- amorphous InGaZnO4, O atom (bonded to 3 In; 2.88 Å from the defect) at an O vacancy holding one H (charge +1; as H on metal; the missing O was bonded to 3 In and 1 Ga; nearest metals Ga at 1.9 Å, In at 2.2 Å, In at 2.4 Å, In at 2.6 Å and Ga at 3.6 Å): DFT (r2SCAN) (remark: such values missed their lab check; a learned potential made the glass) C_Q(¹⁷O) 4.18 MHz, ηQ 0.56